TlBi2O4Br (space group P4/mmm) / r²SCAN / quadrupole coupling size (O): 2.01 MHz / highest NQR line (O): 0.542 MHz